According to HSE06+D3(BJ), monoclinic Pd₃Te₂Se₂ (space group No. 8) (remark: doubtful: it includes the strain energy of another functional's geometry) has an energy of mixing from Pd3Te4 and Pd3Se4 in the R-3m structure of -2.357 meV/atom.